{"compound": "AlNbO3", "space_group": "P2/c", "method": "DFT-r2SCAN", "density [g/cm³]": 5.57, "energy above competing phases [meV/atom]": 80, "cohesive energy [eV/atom]": 6.58, "states at Fermi level [per eV per atom]": 0.09}
{"compound": "trigonal SnBi2O6", "space_group": "P312, No. 149", "method": "DFT-r2SCAN", "density [g/cm³]": 8.13, "energy above competing phases [meV/atom]": 53, "cohesive energy [eV/atom]": 4.08}
{"compound": "hexagonal Ta5C3", "space_group": "P63/mmc, No. 194", "method": "DFT-r2SCAN", "density [g/cm³]": 14.73, "energy above competing phases [meV/atom]": 175, "cohesive energy [eV/atom]": 8.36, "states at Fermi level [per eV per atom]": 0.57}
{"compound": "tetragonal Mn4W2TaB4", "space_group": "I4/mmm, No. 139", "method": "DFT-r2SCAN", "density [g/cm³]": 11.71, "cohesive energy [eV/atom]": 5.91, "states at Fermi level [per eV per atom]": 0.494}
{"compound": "orthorhombic V4SiAs4", "space_group": "Pmmn, No. 59", "method": "r2SCAN+rVV10", "density [g/cm³]": 6.68, "energy above competing phases [meV/atom]": 87, "cohesive energy [eV/atom]": 4.61, "states at Fermi level [per eV per atom]": 0.31}
{"compound": "monoclinic AlAg5S4", "space_group": "P21, No. 4", "method": "r2SCAN+rVV10", "density [g/cm³]": 5.93, "energy above competing phases [meV/atom]": 70, "cohesive energy [eV/atom]": 3.55}
{"compound": "orthorhombic PtSnO6C", "space_group": "Pmn21, No. 31", "method": "r2SCAN+rVV10", "density [g/cm³]": 6.55, "energy above competing phases [meV/atom]": 57, "cohesive energy [eV/atom]": 5.10}
{"compound": "tetragonal Zn3Fe3As4", "space_group": "P-4m2, No. 115", "method": "r2SCAN+rVV10", "density [g/cm³]": 5.97, "energy above competing phases [meV/atom]": 107, "cohesive energy [eV/atom]": 3.25}
{"compound": "triclinic MoAu4Te4", "space_group": "P1, No. 1", "method": "r2SCAN+rVV10", "density [g/cm³]": 10.74, "energy above competing phases [meV/atom]": 73, "cohesive energy [eV/atom]": 3.54, "states at Fermi level [per eV per atom]": 0.22}
{"compound": "Sn2VO5", "space_group": "Cc", "method": "r2SCAN+U+rVV10", "density [g/cm³]": 6.55, "energy above competing phases [meV/atom]": 149, "states at Fermi level [per eV per atom]": 0.32}
{"compound": "orthorhombic NiGe2 (nickel digermanide)", "space_group": "Cmce, No. 64", "system": "nonmagnetic calculation", "method": "DFT-r2SCAN", "density [g/cm³]": 7.62, "cohesive energy [eV/atom]": 4.22, "states at Fermi level [per eV per atom]": 0.367}
{"compound": "rhombohedral ScCuO", "space_group": "R3, No. 146", "method": "DFT-r2SCAN", "density [g/cm³]": 5.24, "energy above competing phases [meV/atom]": 112, "cohesive energy [eV/atom]": 5.72, "states at Fermi level [per eV per atom]": 0.28}
{"compound": "rhombohedral NiCa", "space_group": "R-3m, No. 166", "method": "DFT-r2SCAN", "density [g/cm³]": 3.32, "cohesive energy [eV/atom]": 3.48, "states at Fermi level [per eV per atom]": 0.647}
{"compound": "orthorhombic Sr5GeP2", "space_group": "P212121, No. 19", "method": "DFT-r2SCAN", "density [g/cm³]": 3.75, "energy above competing phases [meV/atom]": 29, "cohesive energy [eV/atom]": 3.45}
{"compound": "monoclinic RhSiSe3Cl", "space_group": "C2/m, No. 12", "method": "r2SCAN+rVV10", "density [g/cm³]": 4.64, "energy above competing phases [meV/atom]": 18, "cohesive energy [eV/atom]": 4.06}
{"compound": "monoclinic CrScMnLi2O5", "space_group": "Cc, No. 9", "method": "DFT-r2SCAN", "density [g/cm³]": 4.08, "energy above competing phases [meV/atom]": 56, "cohesive energy [eV/atom]": 5.41}
{"compound": "cubic Sn12Fe4LaCa3", "space_group": "Pm-3n, No. 223", "method": "DFT-r2SCAN", "density [g/cm³]": 6.88, "cohesive energy [eV/atom]": 3.61, "states at Fermi level [per eV per atom]": 0.49}
{"compound": "HfZrPt6", "space_group": "R-3m", "method": "DFT-r2SCAN", "density [g/cm³]": 18.47, "energy above competing phases [meV/atom]": 8, "cohesive energy [eV/atom]": 6.89, "states at Fermi level [per eV per atom]": 0.13}
{"compound": "hexagonal VO (vanadium monoxide)", "space_group": "P63/mmc, No. 194", "method": "r2SCAN+U", "density [g/cm³]": 5.57, "observed": "VO (rock-salt, Fm-3m): density = 5.6 g/cm³ (stoichiometric VO1.00 with many lattice vacancies, pycnometry)"}
{"compound": "BiOF", "space_group": "I-4", "method": "DFT-r2SCAN", "density [g/cm³]": 7.12, "energy above competing phases [meV/atom]": 131, "observed": "BiOF (zavaritskite, P4/nmm): density = 9 g/cm³ (synthetic)"}
{"compound": "tetragonal Rh4O3", "space_group": "P-4m2, No. 115", "method": "DFT-r2SCAN", "density [g/cm³]": 9.40, "energy above competing phases [meV/atom]": 75, "cohesive energy [eV/atom]": 4.89, "states at Fermi level [per eV per atom]": 0.69}
{"compound": "orthorhombic Ti3SrO4", "space_group": "Cmcm, No. 63", "method": "r2SCAN+U", "density [g/cm³]": 4.94, "energy above competing phases [meV/atom]": 104, "states at Fermi level [per eV per atom]": 0.15}
{"compound": "triclinic FeLa2Te4", "space_group": "P-1, No. 2", "method": "r2SCAN+rVV10", "density [g/cm³]": 6.62, "energy above competing phases [meV/atom]": 139, "cohesive energy [eV/atom]": 4.61, "states at Fermi level [per eV per atom]": 0.03}
{"compound": "orthorhombic Al2Ge", "space_group": "Imma, No. 74", "method": "DFT-r2SCAN", "density [g/cm³]": 3.77, "energy above competing phases [meV/atom]": 80, "cohesive energy [eV/atom]": 3.61, "states at Fermi level [per eV per atom]": 0.31}
{"compound": "Ga3O2N", "space_group": "Pmma", "method": "DFT-r2SCAN", "density [g/cm³]": 5.43, "cohesive energy [eV/atom]": 4.49}
{"compound": "Ba3Sr2(BO3)3Cl", "space_group": "C2221", "system": "no spin", "method": "DFT-r2SCAN", "density [g/cm³]": 4.54, "cohesive energy [eV/atom]": 6.13}
{"compound": "GeTeSe4", "space_group": "Cmcm", "method": "r2SCAN+rVV10", "density [g/cm³]": 5.32, "energy above competing phases [meV/atom]": 162, "cohesive energy [eV/atom]": 2.89, "states at Fermi level [per eV per atom]": 0.12}
{"compound": "tetragonal La3B2", "space_group": "P4/mbm, No. 127", "method": "DFT-r2SCAN", "density [g/cm³]": 6.39, "cohesive energy [eV/atom]": 4.89, "states at Fermi level [per eV per atom]": 1.08}
{"compound": "cubic perovskite NbBaO3", "space_group": "Pm-3m, No. 221", "method": "DFT-r2SCAN", "density [g/cm³]": 6.70, "energy above competing phases [meV/atom]": -21, "cohesive energy [eV/atom]": 6.51}
{"compound": "CrSi4O11", "space_group": "Pmc21", "method": "r2SCAN+U+rVV10", "density [g/cm³]": 2.25, "energy above competing phases [meV/atom]": 79}
{"compound": "tetragonal ZnTiN2 (zinc titanium nitride)", "space_group": "P-4m2, No. 115", "system": "nonmagnetic calculation", "method": "DFT-r2SCAN", "density [g/cm³]": 4.92, "cohesive energy [eV/atom]": 4.98}
{"compound": "Li9La2As5", "space_group": "P63mc", "method": "DFT-r2SCAN", "density [g/cm³]": 3.80, "energy above competing phases [meV/atom]": 30, "cohesive energy [eV/atom]": 3.33}